Q: What does ωB97M-V//ωB97X-D3(BJ) give for the gas-phase dissociation HfPh(OMe)3⁻ → HfPh(OMe)2 + OCH3⁻ (remark: not checked against measurements; the ion is at best metastable)?
A: The D(0 K) is 3.42 eV.

Task: estimate the r²SCAN + Kubo-Greenwood on PBEsol geometries result for randomly placed interstitial C atoms in Ir (space group Fm-3m, cubic) (N_defects/N_sites = 5.8/100, static ions, directional average) (remark: not checked against measurements; spin-orbit coupling, which is left out, would probably raise it).
Answer: residual resistivity ρ0 11.8 μΩ·cm and ratio of residual resistivity ρ0 to defect content 2.0 μΩ cm per % of sites

Q: What does r²SCAN+rVV10 give for a surface Si atom (bonded to H and 3 Si; 1.7 Å below the surface's top heavy atom; one of 4 alike) of NH₂/H-terminated Si(100)-(2×1) (one of each per dimer, all NH₂ on the same side of the dimer row)?
A: The Si-H bond distance is 1.50 Å, the min. Si-Si bond distance is 2.35 Å and the longest Si–Si bond is 2.42 Å.

Q: What does HSE06 ΔSCF give for an Al atom (bonded to 2 O at 1.78 to 1.87 Å and 2 N at 1.79 to 1.85 Å; 1.7 Å from the defect's centre; 0.7 Å into the amorphous Al2O3 from the interface at the N face (000-1) of Al0.25Ga0.75N) at an O vacancy (charge 0; 1.1 Å into the amorphous Al2O3 from the interface at the N face (000-1) of Al0.25Ga0.75N) in a stack of Al₂O₃-covered Al₀.₂₅Ga₀.₇₅N(0001) (remark: atoms' shifts narrowly missed their lab check; one small model of the interface; the glass has partly ordered; atoms move off their sites; the frozen core made Al's shifts 12% off in test molecules)?
A: The Al 2p chemical shift relative to the same atom in the absence of the defect is -0.89 eV.

Task: estimate the CCSD(T)//ωB97X-D3(BJ) result for the gas-phase dissociative electron attachment e⁻ + CoH(CO)2 → CoH(CO)⁻ + CO (remark: not checked against measurements).
Answer: thermochemical onset at 0 K -0.37 eV

Q: What does DD-PBE0 on HSE06 geometries give for the O–O complex (Oᵢ–Oᵢ) in alpha-Al₂O₃ (charge -1, spin 1/2, about C1 symmetry, nucleus: Al with 6 O at 1.84 to 2.04 Å, 1.85 Å from the atom with the most spin) (remark: this charge is never the stable one)?
A: The e²qQ/h of ²⁷Al is -5.61 MHz and the spin-up minus spin-down electron count in the atom's Voronoi cell is -0.009 electrons.

Task: estimate the r2SCAN result for amorphous oxide of indium, gallium and tin, metal atomic ratio 1:1:1 (remark: a learned potential made the glass; not checked against measurements).
Answer: percentage of 4-coordinated Sn 1 %, percentage of 5-coordinated Sn 25 % and percentage of 6-coordinated Sn 74 %

Q: What does r²SCAN-D4/SMD//B3LYP-D4 give for the cleavage of the Si–O bond in Si(CH₃)₃-OSi(OH)₃ (a model cluster for a silylated oxide or low-k dielectric) by aqueous H₂PO₄⁻ (reactants plus 3 explicit H2O, etchant conc. 1 M, direct non-adduct route) (remark: this method missed its lab check)?
A: The Gibbs free energy barrier at 25 °C (largest rise from the reactants or any preceding minimum) is 118.5 kJ/mol and the log10 of the Eyring rate constant per bond (s⁻¹) at 25 °C and 1 M etchant is -8.0.

Q: What does LAK on r²SCAN geometries give for an O atom (bonded to 3 In at 2.04 to 2.13 Å) in non-crystalline In–Ga–Zn oxide with [In]:[Ga]:[Zn] = 2:2:1 (quenched structure 5, no defects) (remark: such values missed their lab check; a learned potential made the glass)?
A: The ¹⁷O NMR quadrupolar coupling parameter C_Q is 4.53 MHz.

Q: What does HSE06-D3(BJ)//r²SCAN+rVV10 give for the reaction [C5H9O2]* + HfCp(NMe2)3 → NMe2* + [C5H9O2]Hf(C5H5)(NMe2)2 (HfCp(NMe2)3 = (cyclopentadienyl)tris(dimethylamido)hafnium) at a full inhibitor layer of pivalic acid (bound by tBuCOOH + OH* → C5H9O2* + H2O; 2.8 per nm²), less one molecule per cell, on amorphous SiO2 with 4.1 OH per nm² (1.45 nm² cell) (remark: not checked against measurements; one patch of a glass that a learned potential made; the slab has a lower form)?
A: The ΔEr for forming the adsorbed products from the non-interacting reactants is -1.64 eV and the ΔE_rxn (separated reactants → separated products) is -0.53 eV.

Q: What does r²SCAN+rVV10 give for polar orthorhombic (Pca21) Hf₀.₅Zr₀.₅O₂ ((111) film, in-plane biaxial strain -1%, a single quasi-random Hf₁₆Zr₁₆O₆₄ configuration, best (lowest) unconstrained path found for reversing P in 32 f.u.) (remark: not checked against measurements)?
A: The barrier height for polarization switching is 39.2 meV per formula unit.

Q: What does LC-ωPBE-D3(BJ)/SMD//B3LYP-D4 give for the aqueous cleavage of the In-O bond of In(OH)F(H2O)-OIn(OH)2(H2O) (a cluster model of In2O3) by HF2⁻ (3 further explicit waters, etchant at 1 mol/L, a path on which the metal first binds the new group) (remark: this method missed its lab check; in ωB97M-V/SMD it lies below a neighboring minimum, so is no barrier from that side; includes the metal's uptake of water; the metal may hold too few waters; forms with a further bridge, which can be much lower, were left out)?
A: The ΔG‡(TS2) with respect to the separated reactants for In–O bond scission at 25 °C is -38.1 kJ/mol.

Task: estimate the DD-RSH-CAM result for an interstitial Ti atom (Tiᵢ) in ferroelectric LiTaO₃ (space group R3c, rhombohedral) (remark: a lower state may be missing; the guest may have taken a host atom's site; this method missed its lab check on levels).
Answer: 0–0 transition energy for hole capture starting from charge state +3 4.16 eV, structural relaxation energy after a defect of charge +3 captures a hole 1.35 eV, mean phonon energy of the q → q + 1 hole-capture transition with q = +3 76 meV, lower-bound Huang-Rhys factor for capture of a hole by the defect with charge +3 17.8, classical barrier for nonradiative hole capture in charge state +3 1.46 eV and peak emission energy Eem for hole capture at charge +3 (if radiative) 2.81 eV

Task: estimate the PBE0-D3(BJ)//ωB97X-D3(BJ) result for gaseous As(SiH3)3 (name: tris(silyl)arsine) (remark: not checked against measurements).
Answer: IP_vert 9.22 eV, adiabatic IP 8.07 eV, AEA 0.13 eV and first VDE of the corresponding monoanion 1.57 eV

Task: estimate the HSE06 on r²SCAN geometries result for an In atom (bonded to 5 O at 2.10 to 2.32 Å) in amorphous In-Ga-Zn oxide (In:Ga:Zn = 2:1:2) (defect-free, quenched sample 1) (remark: such values missed their lab check, which had only other elements; a learned potential made the glass).
Answer: quadrupole coupling constant C_Q of ¹¹⁵In 203 MHz

Q: What does r²SCAN with HSE06 band edges give for an interstitial Ta atom (Taᵢ) in zinc-blende Ge₀.₅Si₀.₅ (space group F-43m, cubic) (remark: a lower state may be missing)?
A: The lowest value of q among the stable charge states is -1 e.

Task: estimate the scalar-relativistic Hartree-Fock result for an isolated Mn⁰–Lu⁰ atom pair (spin-polarized (unrestricted), lowest state found) (remark: unlike r2SCAN's).
Answer: number of unpaired electrons (nα − nβ) at r = 1.8 Å 4

Task: estimate the PBEsol on rescaled r²SCAN geometries result for an interstitial S atom (Sᵢ) in W (space group Im-3m, cubic) (ground-state site, S–W coordination number 6, sulfur uptake from H₂S with H₂ evolution) (remark: not checked against measurements).
Answer: solution energy E_sol excluding zero-point energy 5.83 eV and energy of dissolution (r2SCAN ZPVE included) 5.78 eV

Q: What does RPBE at r²SCAN's lattice give for the C–Sc complex (C_{O}–Sc_{Hf}) in baddeleyite-type HfO₂ (charge +3, at a 3-fold site of O, C1 symmetry, local vibrational mode: the 3rd highest of 3) (remark: its lab check passed, but had no case like this; may lie within the host's longitudinal optical band)?
A: The harmonic frequency is 804 cm-1.

Q: What does HSE06 give for Zr on Ge's site in diamond-cubic Ge (space group Fd-3m) (with the pure elements as reservoirs) (remark: an unsure finite-size correction; a hybrid suits this metal reservoir poorly; not checked against measurements)?
A: The E_form (EF at midgap) is 1.63 eV, the most stable charge state with the Fermi level at midgap is 0.00 e and the formation energy (charge 0, Fermi level at VBM) is 1.63 eV.

Task: estimate the optB88-vdW//rev-vdW-DF2 result for the reaction MoH(Cp)* → MoH* + (Cp)* on Si-terminated Mo3Si(110) (remark: the same calculation in rev-vdW-DF2 missed its lab check).
Answer: energy barrier for the surface reaction from the adsorbed initial state 2.35 eV

Task: estimate the PBEsol result for polar orthorhombic (Pca21) Hf0.5Zr0.5O2 with Dy on 6.25% of the cation sites and compensating vacancies on 1.56% of the O sites (stress-free, one quasi-random Hf15Zr15Dy2O63 cell, uniform polarization reversal with oxygen crossing the cation planes, through Pbcm) (remark: the same calculation in r2SCAN+rVV10 missed its lab check; real films switch at far lower fields).
Answer: intrinsic coercive field from max. dE/dP along the path, forward switching 17.5 MV/cm and intrinsic switching field from the maximum slope of the energy path, backward 16.5 MV/cm

Q: What does PBE0-D3(BJ)//ωB97X-D3(BJ) give for the gas-phase dissociative electron attachment e⁻ + BHMe2 → BMe2⁻ + H (remark: not checked against measurements)?
A: The thermochemical onset at 0 K is 4.34 eV.

Q: What does harmonic transition-state theory on RPBE//rev-vdW-DF2 give for Ru(PF₃)₅(a) → Ru(PF₃)₄(a) + PF₃(a) on oxygen-precovered ruthenium (0001) at 7.5 O nm⁻² (lateral cell area: 1.59 nm²) (remark: the reactant is unbound in this method, so this means little)?
A: The log10 k_fwd (s⁻¹) at 200 °C is -8.7, the log10 k_fwd (s⁻¹) at 300 °C is -5.0 and the log10 k_fwd (s⁻¹) at 400 °C is -2.4.